First-principles data

| Formula | Symmetry | Case | Functional | Remark | A_iso(⁶⁹Ga) [MHz] | ⁶⁹Ga anisotropic hyperfine parameter b (A∥ = a + 2b) [MHz] |
|---|---|---|---|---|---|---|
| hexagonal gallium mononitride | - | Ga vacancy defect, charge -1, spin 1, about Cs symmetry, nucleus: Ga with 4 N at 1.87 to 2.01 Å, 4.68 Å from the atom with the most spin | r2SCAN on HSE06 geometries | the isotropic part lacks core polarization; in a test radical the isotropic part was over 25% off the all-electron value | -9.95 | 0.67 |
| zinc blende gallium monoarsenide | - | As-on-Ga antisite defect, charge +1, spin 1/2, about Td symmetry, nucleus: Ga with 4 As at 2.45 to 2.46 Å, 4.7 Å from the atom with the most spin, mean of 6 alike | DD-PBE0 on HSE06 geometries | the isotropic part lacks core polarization | 2.66 | 0.09 |
| InGaZnO4 | P2/m | vacancy of In next to interstitial H, Ga and Zn ordered in rows, charge -1, spin 1/2, on the In site with 6 O at a mean 2.19 Å, about Cs symmetry, nucleus: Ga with 5 O at 1.87 to 2.17 Å, 3.7 Å from the atom with the most spin, mean of 2 alike | HSE06 hybrid DFT | the isotropic part lacks core polarization | -2.97 | 0.37 |
| β-gallium sesquioxide | - | N atom occupying an O lattice site complexed with a Ga vacancy defect, charge +3, spin 1/2, on the Ga site with 4 O at a mean 1.84 Å and the O site with 3 Ga at a mean 1.91 Å, about Cs symmetry, nucleus: Ga with 4 O at 1.83 to 1.86 Å, 5.49 Å from the atom with the most spin | DD-PBE0 on HSE06 geometries | the isotropic part lacks core polarization | 7.83 | 0.46 |